Relaxed structures from a DFT study of Pd (Fm-3m); in tension along [111]

They can include metastable forms, forms that only their symmetry keeps from distorting, and reference structures, such as a clean host or a free molecule. Many lattices were held, and may come from another functional.

The crystal (Pd), relaxed in r2SCAN with its tensile strain held at 1% and its other strains free:
{"group": "R-3m", "cell": {"a": 2.755, "c": 6.84}, "sites": [["Pd", "3a", 0, 0, 0]]}

The crystal (Pd), relaxed in r2SCAN with its tensile strain held at 2.5% and its other strains free:
{"group": "R-3m", "cell": {"a": 2.742, "c": 6.942}, "sites": [["Pd", "3a", 0, 0, 0]]}

The crystal (Pd), relaxed in r2SCAN with its tensile strain held at 5% and its other strains free:
{"group": "R-3m", "cell": {"a": 2.724, "c": 7.111}, "sites": [["Pd", "3a", 0, 0, 0]]}

The crystal (Pd), relaxed in r2SCAN with its tensile strain held at 7.5% and its other strains free:
{"group": "R-3m", "cell": {"a": 2.709, "c": 7.28}, "sites": [["Pd", "3a", 0, 0, 0]]}

The crystal (Pd), relaxed in r2SCAN with its tensile strain held at 10% and its other strains free:
{"group": "R-3m", "cell": {"a": 2.697, "c": 7.45}, "sites": [["Pd", "3a", 0, 0, 0]]}

The crystal (Pd), relaxed in r2SCAN with its tensile strain held at 12.5% and its other strains free:
{"group": "R-3m", "cell": {"a": 2.687, "c": 7.619}, "sites": [["Pd", "3a", 0, 0, 0]]}

The crystal (Pd), relaxed in r2SCAN with its tensile strain held at 15% and its other strains free:
{"group": "R-3m", "cell": {"a": 2.678, "c": 7.788}, "sites": [["Pd", "3a", 0, 0, 0]]}

The crystal (Pd), relaxed in r2SCAN with its tensile strain held at 17.5% and its other strains free:
{"group": "R-3m", "cell": {"a": 2.671, "c": 7.958}, "sites": [["Pd", "3a", 0, 0, 0]]}

The crystal (Pd), relaxed in r2SCAN with its tensile strain held at 20% and its other strains free:
{"group": "R-3m", "cell": {"a": 2.665, "c": 8.127}, "sites": [["Pd", "3a", 0, 0, 0]]}

The crystal (Pd), relaxed in r2SCAN with its tensile strain held at 18.75% and its other strains free:
{"group": "R-3m", "cell": {"a": 2.668, "c": 8.042}, "sites": [["Pd", "3a", 0, 0, 0]]}

The crystal (Pd), relaxed in r2SCAN with its tensile strain held at 22.5% and its other strains free:
{"group": "R-3m", "cell": {"a": 2.66, "c": 8.296}, "sites": [["Pd", "3a", 0, 0, 0]]}

The crystal (Pd), relaxed in r2SCAN with its tensile strain held at 25% and its other strains free:
{"group": "R-3m", "cell": {"a": 2.655, "c": 8.465}, "sites": [["Pd", "3a", 0, 0, 0]]}

The crystal (Pd), relaxed in r2SCAN with its tensile strain held at 30% and its other strains free:
{"group": "R-3m", "cell": {"a": 2.649, "c": 8.804}, "sites": [["Pd", "3a", 0, 0, 0]]}

The crystal (Pd), relaxed in r2SCAN with its tensile strain held at 32.5% and its other strains free:
{"group": "R-3m", "cell": {"a": 2.646, "c": 8.973}, "sites": [["Pd", "3a", 0, 0, 0]]}

The crystal (Pd), relaxed in r2SCAN with its tensile strain held at 35% and its other strains free:
{"group": "R-3m", "cell": {"a": 2.644, "c": 9.143}, "sites": [["Pd", "3a", 0, 0, 0]]}

The crystal (Pd), relaxed in r2SCAN with its tensile strain held at 27.5% and its other strains free:
{"group": "R-3m", "cell": {"a": 2.652, "c": 8.635}, "sites": [["Pd", "3a", 0, 0, 0]]}

The crystal (Pd), relaxed in PBEsol with its tensile strain held at 1% and its other strains free:
{"group": "R-3m", "cell": {"a": 2.732, "c": 6.781}, "sites": [["Pd", "3a", 0, 0, 0]]}

The crystal (Pd), relaxed in PBEsol with its tensile strain held at 2.5% and its other strains free:
{"group": "R-3m", "cell": {"a": 2.719, "c": 6.882}, "sites": [["Pd", "3a", 0, 0, 0]]}

The crystal (Pd), relaxed in PBEsol with its tensile strain held at 5% and its other strains free:
{"group": "R-3m", "cell": {"a": 2.701, "c": 7.05}, "sites": [["Pd", "3a", 0, 0, 0]]}

The crystal (Pd), relaxed in PBEsol with its tensile strain held at 7.5% and its other strains free:
{"group": "R-3m", "cell": {"a": 2.687, "c": 7.217}, "sites": [["Pd", "3a", 0, 0, 0]]}

The crystal (Pd), relaxed in PBEsol with its tensile strain held at 10% and its other strains free:
{"group": "R-3m", "cell": {"a": 2.676, "c": 7.385}, "sites": [["Pd", "3a", 0, 0, 0]]}

The crystal (Pd), relaxed in PBEsol with its tensile strain held at 12.5% and its other strains free:
{"group": "R-3m", "cell": {"a": 2.666, "c": 7.553}, "sites": [["Pd", "3a", 0, 0, 0]]}

The crystal (Pd), relaxed in PBEsol with its tensile strain held at 15% and its other strains free:
{"group": "R-3m", "cell": {"a": 2.657, "c": 7.721}, "sites": [["Pd", "3a", 0, 0, 0]]}

The crystal (Pd), relaxed in PBEsol with its tensile strain held at 17.5% and its other strains free:
{"group": "R-3m", "cell": {"a": 2.651, "c": 7.889}, "sites": [["Pd", "3a", 0, 0, 0]]}

The crystal (Pd), relaxed in PBEsol with its tensile strain held at 20% and its other strains free:
{"group": "R-3m", "cell": {"a": 2.645, "c": 8.057}, "sites": [["Pd", "3a", 0, 0, 0]]}

The crystal (Pd), relaxed in PBEsol with its tensile strain held at 22.5% and its other strains free:
{"group": "R-3m", "cell": {"a": 2.64, "c": 8.224}, "sites": [["Pd", "3a", 0, 0, 0]]}

The crystal (Pd), relaxed in PBEsol with its tensile strain held at 25% and its other strains free:
{"group": "R-3m", "cell": {"a": 2.635, "c": 8.392}, "sites": [["Pd", "3a", 0, 0, 0]]}

The crystal (Pd), relaxed in PBEsol with its tensile strain held at 30% and its other strains free:
{"group": "R-3m", "cell": {"a": 2.628, "c": 8.728}, "sites": [["Pd", "3a", 0, 0, 0]]}

The crystal (Pd), relaxed in PBEsol with its tensile strain held at 32.5% and its other strains free:
{"group": "R-3m", "cell": {"a": 2.626, "c": 8.896}, "sites": [["Pd", "3a", 0, 0, 0]]}

The crystal (Pd), relaxed in PBEsol with its tensile strain held at 27.5% and its other strains free:
{"group": "R-3m", "cell": {"a": 2.632, "c": 8.56}, "sites": [["Pd", "3a", 0, 0, 0]]}

The crystal (Pd), relaxed in RPBE with its tensile strain held at 1% and its other strains free:
{"group": "R-3m", "cell": {"a": 2.805, "c": 6.961}, "sites": [["Pd", "3a", 0, 0, 0]]}

The crystal (Pd), relaxed in RPBE with its tensile strain held at 2.5% and its other strains free:
{"group": "R-3m", "cell": {"a": 2.792, "c": 7.064}, "sites": [["Pd", "3a", 0, 0, 0]]}

The crystal (Pd), relaxed in RPBE with its tensile strain held at 5% and its other strains free:
{"group": "R-3m", "cell": {"a": 2.774, "c": 7.237}, "sites": [["Pd", "3a", 0, 0, 0]]}

The crystal (Pd), relaxed in RPBE with its tensile strain held at 7.5% and its other strains free:
{"group": "R-3m", "cell": {"a": 2.76, "c": 7.409}, "sites": [["Pd", "3a", 0, 0, 0]]}

The crystal (Pd), relaxed in RPBE with its tensile strain held at 10% and its other strains free:
{"group": "R-3m", "cell": {"a": 2.748, "c": 7.581}, "sites": [["Pd", "3a", 0, 0, 0]]}

The crystal (Pd), relaxed in RPBE with its tensile strain held at 12.5% and its other strains free:
{"group": "R-3m", "cell": {"a": 2.739, "c": 7.753}, "sites": [["Pd", "3a", 0, 0, 0]]}

The crystal (Pd), relaxed in RPBE with its tensile strain held at 15% and its other strains free:
{"group": "R-3m", "cell": {"a": 2.731, "c": 7.926}, "sites": [["Pd", "3a", 0, 0, 0]]}

The crystal (Pd), relaxed in RPBE with its tensile strain held at 17.5% and its other strains free:
{"group": "R-3m", "cell": {"a": 2.724, "c": 8.098}, "sites": [["Pd", "3a", 0, 0, 0]]}

The crystal (Pd), relaxed in RPBE with its tensile strain held at 20% and its other strains free:
{"group": "R-3m", "cell": {"a": 2.719, "c": 8.27}, "sites": [["Pd", "3a", 0, 0, 0]]}

The crystal (Pd), relaxed in RPBE with its tensile strain held at 22.5% and its other strains free:
{"group": "R-3m", "cell": {"a": 2.714, "c": 8.443}, "sites": [["Pd", "3a", 0, 0, 0]]}

The crystal (Pd), relaxed in RPBE with its tensile strain held at 27.5% and its other strains free:
{"group": "R-3m", "cell": {"a": 2.707, "c": 8.787}, "sites": [["Pd", "3a", 0, 0, 0]]}

The crystal (Pd), relaxed in RPBE with its tensile strain held at 30% and its other strains free:
{"group": "R-3m", "cell": {"a": 2.705, "c": 8.96}, "sites": [["Pd", "3a", 0, 0, 0]]}

The crystal (Pd), relaxed in RPBE with its tensile strain held at 32.5% and its other strains free:
{"group": "R-3m", "cell": {"a": 2.702, "c": 9.132}, "sites": [["Pd", "3a", 0, 0, 0]]}

The crystal (Pd), relaxed in RPBE with its tensile strain held at 25% and its other strains free:
{"group": "R-3m", "cell": {"a": 2.71, "c": 8.615}, "sites": [["Pd", "3a", 0, 0, 0]]}
